DFT results

## orthorhombic NaZnSiO3(OH) (P2_12_12_1, #19), at T = 300 K
DFT (r2SCAN) results
size of cubic forces relative to harmonic forces in per cent for classical thermal motion: 17
four-phonon scattering as a percentage of all scattering of heat-carrying phonons: 12
coherence contribution to lattice thermal conductivity in percent: 22

## Ba8In6O17 (C2/m)
hybrid DFT (HSE06) results
optical dielectric constant: 3.92
optical index n: 1.98
n_max − n_min: 0.116
below-bandgap Fresnel reflectance: 0.108
electronic polarizability volume: 64.8 Å³ per formula unit

## Mn2SnS4 (Cmmm), at 300 K
DFT (r2SCAN) results
frequency at 50% cumulative lattice thermal conductivity: 49 1/cm
frequency at 90% cumulative lattice thermal conductivity: 168 1/cm

## hexagonal CdS (P6_3mc, #186)
r2SCAN + SOC results
Seebeck coefficient α at 900 K without doping: -702 uV/K

## orthorhombic Ba3BP3O12 (Ibca, #73), at T = 300 K
DFT (r2SCAN) results
a-axis lattice thermal conductivity: 1.1 W m-1 K-1
κph ∥ b: 0.86 W m-1 K-1
lattice thermal conductivity κl in the c direction: 0.70 W m-1 K-1

## tetragonal Ba2Mn2OSe2F2 (I4/mmm, #139)
DFT (r2SCAN) results
phonon cutoff frequency: 417 1/cm
maximum longitudinal phonon frequency at the Gamma point: 416 1/cm
DOS-weighted average phonon frequency ωav: 167 1/cm
Debye temperature ΘD based on the mean phonon frequency ⟨ω⟩: 321 K
largest frequency gap in the phonon band structure: 0 1/cm
zero-point energy: 31.1 meV/atom

## triclinic Y2Te5O13 (P-1, #2)
r2SCAN+rVV10 results
average on-site force constant of Y: 220 N/m
average on-site force constant of Te: 448 N/m
average on-site force constant of O: 205 N/m

## TlCaCo2Cl8 (P-1)
r2SCAN+U+rVV10 results
computed Eg^dir: 0.13 eV
bandgap calculated with spin–orbit coupling (SOC): 0.12 eV

## Mg2B24C (P-4n2)
DFT (r2SCAN) results
square root of the per-axis mean-square displacement (MSD) of Mg at 0 K: 0.054 Å
square root of the per-axis mean-square displacement (MSD) of B at 0 K: 0.050 Å
square root of the per-axis mean-square displacement (MSD) of C at 0 K: 0.047 Å

## orthorhombic BaSc2S4 (Cmcm, #63)
DFT (r2SCAN) results
phonon cutoff frequency: 400 1/cm
maximum longitudinal phonon frequency at the Gamma point: 400 1/cm
DOS-weighted average phonon frequency ωav: 198 1/cm
Debye temperature ΘD based on the mean phonon frequency ⟨ω⟩: 380 K
largest frequency gap in the phonon band structure: 0 1/cm
zero-point energy: 36.9 meV/atom

## stannite Cu2ZnSiSe4, free holes
HSE06 + SOC results
highest power factor normalised by the relaxation time at 300 K: 12 ×10¹⁰ W/(m K² s)
highest power factor normalised by the relaxation time at 600 K: 42 ×10¹⁰ W/(m K² s)
highest power factor normalised by the relaxation time at 900 K: 75 ×10¹⁰ W/(m K² s)

## monoclinic Ta2PdS6 (C2/m, #12), free holes
HSE06 + SOC results
Seebeck coefficient S at T = 600 K and doping concentration 1e+18 cm⁻³: 80 uV/K
Seebeck coefficient S at T = 600 K and doping concentration 1e+19 cm⁻³: 236 uV/K
Seebeck coefficient S at T = 600 K and doping concentration 1e+20 cm⁻³: 166 uV/K
Seebeck coefficient S at T = 600 K and doping concentration 1e+21 cm⁻³: 23 uV/K

## CuTaO3 (C2/m), at 600 K
DFT (r2SCAN) results
frequency at 50% cumulative lattice thermal conductivity: 35 1/cm
frequency at 90% cumulative lattice thermal conductivity: 218 1/cm

## triclinic Ca2Cr3O8 (P-1, #2)
r2SCAN+U results
F_vib including zero-point energy at 50 K: 72 meV/atom
F_vib including zero-point energy at 100 K: 71 meV/atom
F_vib including zero-point energy at 200 K: 65 meV/atom
F_vib including zero-point energy at 298 K: 51 meV/atom
F_vib including zero-point energy at 600 K: -24 meV/atom
F_vib including zero-point energy at 1000 K: -179 meV/atom

## monoclinic NaErO2 (C2/c, #15)
DFT (r2SCAN) results
first moment of the normalized sodium partial phonon density of states: 211 1/cm
first moment of the normalized erbium partial phonon density of states: 145 1/cm
first moment of the normalized oxygen partial phonon density of states: 390 1/cm

## L12 Mn3Ge
DFT (r2SCAN) results
heat of formation: -0.1 eV per atom

## trigonal Ba3Nb2MoO9 (P-3m1, #164), at T = 600 K
r2SCAN+U results
remark: metallic, and in good metals electrons carry most of the heat; the lattice part leaves out scattering by electrons, so may be too high
a-axis lattice thermal conductivity: 4.1 W m-1 K-1
κph ∥ b: 4.1 W m-1 K-1
lattice thermal conductivity κl in the c direction: 4.2 W m-1 K-1

## monoclinic Zn3In2F8 (C2/m, #12), electrons as charge carriers
r2SCAN + SOC results
Seebeck coefficient S at T = 600 K and doping concentration 1e+18 cm⁻³: -670 uV/K
Seebeck coefficient S at T = 600 K and doping concentration 1e+19 cm⁻³: -472 uV/K
Seebeck coefficient S at T = 600 K and doping concentration 1e+20 cm⁻³: -279 uV/K
Seebeck coefficient S at T = 600 K and doping concentration 1e+21 cm⁻³: -113 uV/K

## monoclinic InTaO4 (C2/m, #12), at T = 300 K
DFT (r2SCAN) results
a-axis lattice thermal conductivity: 5.8 W m-1 K-1
κph ∥ b: 9.9 W m-1 K-1
lattice thermal conductivity κl in the c direction: 4.8 W m-1 K-1

## monoclinic LaCuSe2 (P2_1/c, #14)
DFT (r2SCAN) results
NN Cu–Se separation: 2.46 Å
NN La–Se separation: 2.98 Å

## double perovskite Ca2ScSbO6, electrons as charge carriers
HSE06 + SOC results
peak thermoelectric power factor per relaxation time at 300 K for a thermopower magnitude of 100 μV/K or more: 8.3 ×10¹⁰ W/(m K² s)

## Bi2CoO3(SO4) (Pbcm)
r2SCAN+U+rVV10 results
computed Eg^dir: 3.20 eV
bandgap calculated with spin–orbit coupling (SOC): 2.79 eV

## M-Nb2O5, free holes
r2SCAN + SOC results
remark: The holes are so heavy that they may hop rather than move in bands, which the calculation assumes
highest power factor normalised by the relaxation time at 300 K: 6.4 ×10¹⁰ W/(m K² s)
highest power factor normalised by the relaxation time at 600 K: 11 ×10¹⁰ W/(m K² s)
highest power factor normalised by the relaxation time at 900 K: 14 ×10¹⁰ W/(m K² s)

## rhombohedral Ba3Cr2S6 (R-3c, #167), at T = 600 K
DFT (r2SCAN) results
median phonon mean free path for heat conduction: 11 nm
thermal-conductivity-weighted median phonon group velocity: 2.4 km/s
median lifetime of heat-carrying phonons: 4.3 ps